HSE06 on r2SCAN+rVV10 geometries predicts that 2H-MoS₂ (P63/mmc) substitutionally doped with arsenic to 5.8×10²⁰ cm⁻³ (1.56% of the sulfur sites) (non-SOC calculation, bulk layered phase, ordered array of charge-neutral dopants, undoped lattice constants from r2SCAN+rVV10) (remark: this method missed its lab check) has a m*_opt along c (rigid-band model of the undoped host at the same hole density) of 1.02 m_0 and a rigid-band basal-plane (⊥ c) hole optical mass of the dopant-free host at the same carrier concentration of 0.711 m_0. RPBE//rev-vdW-DF2 predicts that the surface reaction Rh(CH₂CHCH₂)(CO)₂* + H* → Rh(CO)₂* + CH₃CHCH₂* on an Al/Rh-terminated RhAl(110) slab precovered with 7.9 H adatoms per nm² (simulation cell of 1.01 nm² in the surface plane) (remark: the barrier may be too low, as DFT didn't follow the whole path; DFT didn't follow the whole path) has an E_a relative to separately adsorbed reactants of 1.01 eV. r2SCAN meta-GGA gives an In atom (bonded to 5 O; 3.68 Å from the defect) at an O vacancy holding one H (charge +1; as H on metal; the missing O was bonded to 2 In and 1 Ga; nearest metals In at 1.9 Å, Ga at 2.0 Å, In at 2.5 Å, In at 3.4 Å and In at 3.4 Å) in amorphous In-Ga mixed oxide with a molar In-to-Ga ratio of 2:1 (remark: such values missed their lab check, which had only other elements; a learned potential made the glass) a ¹¹⁵In NQCC (C_Q) of -185 MHz and an asymmetry parameter of the nuclear quadrupole interaction of 0.41. r2SCAN meta-GGA predicts that Si₂N₂O in Cmc2₁, orthorhombic (sinoite structure (c < b < a), shear system (100)[001], all other stresses zero) has a G (small strain) of 64 GPa. PBEsol on HSE06 geometries gives a substitutional nickel impurity at the lanthanum site in hexagonal La₂O₃ (charge -1, spin 1, about C3v symmetry, nucleus: O with 5 La at 2.41 to 2.81 Å, 3.56 Å from the atom with the most spin, mean of 3 alike) an isotropic part of the ¹⁷O hyperfine tensor of -0.50 MHz, an electron–nuclear dipolar coupling constant T for ¹⁷O (A∥ = A_iso + 2T) of -0.67 MHz, a ¹⁷O NQCC of 1.27 MHz and a ∫(ρ↑ − ρ↓) dV over the atom's Voronoi cell of 0.006 electrons. DFT (PBEsol) predicts that the band of the O-H stretch of hydrogen-bonded OH bonded to Hf and Si (one mode per cell) at the reacting site before the step O-HfBr3* + H2S → O-HfBr2(SH)* + HBr (earlier: HfBr4 binds at O-H and loses Br as HBr) on hydroxylated α-cristobalite SiO₂(101) (single silanols, 4.9 OH/nm²) (lateral cell size 1.6 nm²) has an average bond length for the stretching mode of 0.999 Å. r2SCAN on HSE06 geometries predicts that a substitutional platinum impurity at the gallium site in GaN (charge -1, spin 1, about C3v symmetry, nucleus: N with 3 Ga at 1.90 to 1.91 Å and 1 Pt at 2.18 Å, 2.18 Å from the atom with the most spin, mean of 3 alike) has a ¹⁴N nuclear quadrupole coupling constant of 0.63 MHz and a ∫(ρ↑ − ρ↓) dV over the atom's Voronoi cell of 0.197 electrons. rev-vdW-DF2 gives hydrogen transfer to the surface (Si₃H₈* → SiH₃SiH₂SiH₂* + H*) on Si-terminated C54-TiSi₂(111) with an initial I adatom density of 5.9 nm⁻² (simulation cell of 1.36 nm² in the surface plane) (remark: this method missed its lab check on clean surfaces' barriers; it may split as it lands; the layer has a lower arrangement that the search missed; the layer rearranges into a higher form than its reference, and a lower one may exist) a forward barrier E_a,fwd, referenced to the adsorbed reactant of 0.64 eV. HSE06 on r2SCAN geometries gives an O atom (bonded to 2 Ga and 1 Zn at 1.85 to 1.96 Å) in amorphous Ga-Zn oxide (Ga:Zn = 2:1) (defect-free, quenched sample 7) (remark: such values missed their lab check; a learned potential made the glass) a ¹⁷O QCC (C_Q) of 6.03 MHz. rev-vdW-DF2 gives an ordered monolayer of the carboxylic acid C7H6O2 (R-COOH → RCOO* + H*, R = phenyl, H* on a surface anion) on bare β-Ga₂O₃(010) (packing density 1.46 molecules/nm², 1 per supercell) a mean number of adsorbate–substrate bonds of 2 per molecule and an average distance from the adsorbate's O to the surface Ga atoms it is bonded to of 1.94 Å. PBEsol on r2SCAN geometries gives dissolved Pd in Mo2C in Pbcn (rich limits set by the pure elements or spontaneous vacancies, ignoring other compounds) (remark: not checked against measurements) an equilibrium E_a for interstitial diffusion from the ground-state site, Mo-rich of 4.65 eV and an equilibrium E_a for interstitial diffusion from the ground-state site, C-rich of 4.95 eV. RPBE predicts that a single Co adatom on Cu(111) with Sb in a quarter of its top layer (remark: not checked against measurements; the added element's arrangement is assumed) has a lowest-barrier direction's hop activation energy of 0.270 eV and a barrier for replacement of a surface-layer atom by the adatom (exchange process) of 0.468 eV. r2SCAN+rVV10 gives a 3-atom Re cluster on bare wurtzite ZnO(10-10) (lowest heaped or upright form) a d_min(Re-Re) in the cluster of 2.26 Å, a nearest-neighbor distance to a surface O atom of 1.96 Å, a net Bader charge of the cluster of 0.72 e, a Σm_Hirshfeld over the cluster atoms (spin only) of 0.9 μ_B and an adhesion energy relative to the free cluster frozen in its supported geometry (positive = bound) of 5.94 eV. RPBE predicts that Si diffusion along the Σ5 (001) twist grain boundary in bcc W (remark: the same calculation in r2SCAN missed its lab check) has an Arrhenius activation energy for diffusion along [310], including any point-defect formation term of 2.34 eV, an Arrhenius activation energy for diffusion along [1̄30], including any point-defect formation term of 2.34 eV, a minimum activation energy over directions, referenced to bulk diffusion of -2.34 eV and a ΔQ + E_seg for the direction of lowest activation energy, with ΔQ = Q_gb − Q_bulk of -3.80 eV. transition-state theory with Eckart tunneling on PBE0-D3(BJ)//ωB97X-D3(BJ) predicts that the gas-phase oxidative addition Mo(CH2CHCHCH2)2 + CH4 → MoH(CH2CHCHCH2)2(CH3) (remark: the same calculation in ωB97M-V missed its lab check on rates; one step's saddle wasn't found in DFT; needs a change of spin, so may be far slower; another path, which needs no crossing of spins, may set the rate; may be far slower at low pressure) has a log10 of the high-pressure rate constant k_∞ (cm³ molecule⁻¹ s⁻¹) on the singlet potential energy surface at T = 100 °C of -16.8, a log10 of the high-pressure rate constant k_∞ (cm³ molecule⁻¹ s⁻¹) on the singlet potential energy surface at T = 200 °C of -16.2, a log10 of the high-pressure rate constant k_∞ (cm³ molecule⁻¹ s⁻¹) on the singlet potential energy surface at T = 300 °C of -15.8 and a log10 of the high-pressure rate constant k_∞ (cm³ molecule⁻¹ s⁻¹) on the singlet potential energy surface at T = 400 °C of -15.5. r2SCAN meta-GGA predicts that a vacant indium site complexed with a substitutional nitrogen impurity at the phosphorus site in InP (charge -3, C3v symmetry, local vibrational mode: the 2nd highest of 2, in a phonon gap) (remark: its lab check passed, but had no case like this; less sure, as it changed much with one k-point) has a change in harmonic vibrational frequency on ¹⁵N labelling of the ¹⁴N atom of the defect of -3.8 cm-1.